(101)-oriented α-cristobalite SiO2 with 4.9 single surface silanol groups per square nanometer, etch step (*CH2)Si(CH3)3 + H2O(g) → *CH3 + Si(CH3)3(OH)(g) (H2O breaking the last Si-C back bond), cell area 1.63 nm² / r2SCAN+rVV10 (remark: charges from the smooth valence density) / Bader charge of the reacting C atom at the transition state: -1.00 e / Bader charge of the reacting Si atom at the transition state: 2.73 e / Bader charge of the reacting O atom at the transition state: -1.28 e / Bader charge of the reacting H atom at the transition state: 0.11 e